Simulation summary

| Crystal | Theory | Remark | Result |
|---|---|---|---|
| a-(SiO2)0.82(MgO)0.18 | r²SCAN | a learned potential made the glass | static dielectric constant 4.67 |
| a-(SiO2)0.925(P2O5)0.075 | r²SCAN | a learned potential made the glass | static dielectric constant 3.93 |
| a-Ge16Sb22Te62 (at.%) | r²SCAN+rVV10 | a learned potential made the glass | mass density 5.731 g/cm³; Young's modulus 22.6 GPa; average atomic coordination 2.73; mean bond length 2.831 Å; energy of formation from the elements 0.0281 eV/atom |
| a-(HfO2)0.758(Ta2O5)0.161(Al2O3)0.081 | r²SCAN | a learned potential made the glass | static dielectric constant 19.1 |
| amorphous Ga37Sn33Si30 oxide | r²SCAN with HSE06's shift | a learned potential made the glass | theoretical Tauc gap 3.29 eV; refractive index at 633 nm 1.817 |
| a-Ge11.5As24Sb10Se54.5 (at.%) | HSE06 | a learned potential made the glass | theoretical band gap (tail states excluded) 2.03 eV |
| a-Si0.92B0.08O0.692N0.845 | r²SCAN+rVV10 | a learned potential made the glass | mass density 2.641 g/cm³; Young's modulus 153 GPa; avg. CN of cations 3.91; mean bond length 1.680 Å; energy of formation from the elements -1.78 eV/atom |
| a-(SiO2)0.887(SrO)0.082(Al2O3)0.031 | r²SCAN with HSE06's shift | a learned potential made the glass | theoretical Tauc gap 7.00 eV; refractive index at 633 nm 1.523 |
| a-(Al2O3)0.446(K2O)0.207(SiO2)0.264(SrO)0.083 | r²SCAN with HSE06's shift | a learned potential made the glass | theoretical Tauc gap 5.41 eV; refractive index at 633 nm 1.546 |
| amorphous W63Cu27Hf10 alloy (at.%) | r²SCAN | a learned potential made the glass | mass density 16.01 g/cm³; average atomic coordination 12.5; mean bond length 2.819 Å; energy of formation from the elements 0.352 eV/atom |
| a-SnO2–In2O3–ZnO (66.3 mol% SnO2, 22.7 mol% In2O3, 11 mol% ZnO) | r²SCAN with HSE06's shift | a learned potential made the glass | refractive index at 633 nm 2.113 |
| amorphous Fe46Ni27Ga7B20 alloy (at.%) | r²SCAN | a learned potential made the glass | mass density 7.697 g/cm³; average atomic coordination 12.0; mean bond length 2.447 Å; energy of formation from the elements -0.0399 eV/atom |
| a-La0.3Y0.28Zr0.23Sr0.19O0.943N0.385 | r²SCAN with HSE06's shift | a learned potential made the glass | theoretical Tauc gap 3.25 eV; refractive index at 633 nm 2.233 |
| amorphous Si58Al33B9 oxide | r²SCAN with HSE06's shift | a learned potential made the glass | theoretical Tauc gap 6.70 eV; refractive index at 633 nm 1.519 |
| a-Hf0.57Al0.26Ba0.17O1.504N0.131 | r²SCAN+rVV10 | a learned potential made the glass | mass density 7.183 g/cm³; Young's modulus 111 GPa; avg. CN of cations 5.85; mean bond length 2.202 Å; energy of formation from the elements -3.37 eV/atom |
| a-(SiO2)0.776(Al2O3)0.093(SrO)0.131 | r²SCAN+rVV10 | a learned potential made the glass | mass density 2.579 g/cm³; Young's modulus 65.3 GPa; avg. CN of cations 4.32; mean bond length 1.828 Å; energy of formation from the elements -3.06 eV/atom |